Simulation summary

bilayer of GaSe-type GaInS2 (S-In-Ga-S from the bottom) on GaSe-type GaInS2 (S-Ga-In-S from the bottom) in AbbA CbbC stacking, stacking order: bottom → top, anions: uppercase
functional: r²SCAN+rVV10
remark: not checked against measurements
ΔE w.r.t. AbbA BaaB stacking: 5.78 meV per unit cell
distance from the top atomic plane of the lower layer to the bottom atomic plane of the upper layer: 3.085 Å
frequency of the shearing vibration between rigid layers: 14.0 cm-1
rigid-layer LBM frequency: 26.6 cm-1